First-principles data

r2SCAN+rVV10 run on ScAs(100) with a CoSi2(110) overlayer, lattice match 2 finished: work of separation = 1.70 J/m², shortest distance across = 2.46 Å, contact potential = 0.664 eV
r2SCAN+rVV10 run on AlGaN2(010) [wurtzite (10-10)] with a Pb(111) overlayer (remark: this method failed a lab check: work of separation) finished: work of separation = 1.18 J/m²